{"formula": "Ge4SiSn", "sg": "Imm2", "case": "pressurized to 1.5 GPa", "xc": "DFT-PBEsol", "remark": "without LO-TO splitting", "ω_max(Γ) [cm-1]": 369}
{"formula": "anatase O2Ti", "expt.": "O2Ti (phase not stated): longitudinal speed of sound 9.15 km/s (298 K), transverse speed of sound 5.13 km/s (298 K); O2Ti (rutile, P42/mnm): Poisson's ratio 0.28, Debye temperature 778.1 K (298 K, from elastic constants, Hill average of single-crystal elastic constants, resonance)", "xc": "DFT-r2SCAN", "c44 [GPa]": 50.26, "Hill-averaged Poisson ratio": 0.356, "longitudinal acoustic velocity (polycrystalline average) [km/s]": 8.525, "aggregate shear-wave velocity VS [km/s]": 4.032, "Debye temperature derived from elastic moduli [K]": 599.1}
{"formula": "Cd2Rh3Sb", "sg": "P-3m1", "xc": "DFT-PBEsol", "remark": "without LO-TO splitting", "ω_max(Γ) [cm-1]": 199}
{"formula": "Mg2O3Zn", "sg": "Cmcm", "xc": "N12-SX", "calculated minimum direct band gap [eV]": 5.481}
{"formula": "CsScTe2", "sg": "P6_3/mmc", "xc": "DFT-PBEsol", "c13 [GPa]": 20.74, "c33 [GPa]": 64.28, "c44 [GPa]": 21.38, "Hill-averaged Poisson ratio": 0.258, "longitudinal acoustic velocity (polycrystalline average) [km/s]": 3.296, "aggregate shear-wave velocity VS [km/s]": 1.883}
{"formula": "ordered Hg0.75Zn0.25S0.75Te0.25", "sg": "R3m", "xc": "DFT-HSE06", "calculated minimum direct band gap [eV]": 0.683}
{"formula": "AsP6Sb", "sg": "R3", "xc": "r2SCAN+D4", "highest Gamma-point phonon wavenumber of the calculated cell [cm-1]": 417.0, "formation energy referenced to the R3 phases of AsP3 and SbP3 [meV/atom]": 8.766}
{"formula": "AlRh2Si2", "sg": "P-3m1", "xc": "DFT-HSE06", "bulk modulus [GPa]": 186}
{"formula": "ZnMoO4", "sg": "P21/c", "case": "-0.5% biaxial strain in the (001) plane", "xc": "DFT-r2SCAN", "remark": "doubtful: the cell may not be fully relaxed", "⟨ε∞⟩": 2.315}
{"formula": "ordered Mg1.5Hg0.5PbS3", "sg": "P3m1", "xc": "vdW-DF", "remark": "doubtful", "electron band mass [mₑ]": 0.31}
{"formula": "ordered Rb2Se0.5Te0.5", "sg": "R-3m", "xc": "vdW-DF3-opt1", "isotropic shear modulus μ (Hill approximation) [GPa]": 5.88, "modulus of elasticity (Hill average) [GPa]": 15.59, "c11 [GPa]": 22.26, "c12 [GPa]": 11.11, "c13 [GPa]": 11.37}
{"formula": "CdO3Sr2", "sg": "Imm2", "case": "(001) biaxial strain, ε = +2.4%", "xc": "DFT-r2SCAN", "remark": "without LO-TO splitting", "ω_max(Γ) [cm-1]": 456}